Simulation summary

r²SCAN+rVV10 run on titanium-doped tetragonal-phase Hf0.25Zr0.75O2 (P42/nmc), doping level 6.25% of cation sites, stress-free, one quasi-random Zr23Hf7Ti2O64 cell (remark: the cell is held, and may deform if free) finished: Z*(Ti), mean = 5.10 e, Z*(Zr), mean = 5.43 e, Z*(Hf), mean = 5.38 e, Z*(O), mean = -2.70 e